Simulation summary

HSE06 run on alpha-GaN, nickel interstitial, charge +2, spin 1, about C3v symmetry, nucleus: Ni with 6 N at 2.08 to 2.33 Å and 6 Ga at 2.29 to 2.63 Å, part of the defect and with the most spin (remark: transition-metal guests' couplings missed their lab check; the orbital term is left out, and may be large) finished: axial nickel-61 hyperfine coupling constant b (convention A∥ = a + 2b) = 3.72 MHz
HSE06 run on 4H-SiC [P63mc], nickel interstitial, 4H polytype, charge +2, spin 1, about C3v symmetry, nucleus: Ni with 6 C at 2.08 to 2.26 Å and 6 Si at 2.15 to 2.56 Å, part of the defect and with the most spin (remark: transition-metal guests' couplings missed their lab check; the orbital term is left out, and may be large) finished: axial nickel-61 hyperfine coupling constant b (convention A∥ = a + 2b) = 0.84 MHz